{"formula": "tetragonal Si3Sn", "sg": "#115", "case": "(001) biaxial strain, ε_∥ = +1.6%, ε_⊥ = 0", "xc": "MACE-MPA-0 (machine-learned potential)", "energy relative to the unstrained cell [meV/atom]": 5.927, "mean in-plane stress, positive in tension [GPa]": 2.378}